## tetragonal CrFe5Ir2N2 (I4/mmm, No. 139)
DFT (r2SCAN) results
remark: doubtful: the cell and its end members may not have kept one structure
energy relative to the composition-weighted average of Cr3IrN and Fe3IrN in their Pm-3m forms: -46.13 meV atom⁻¹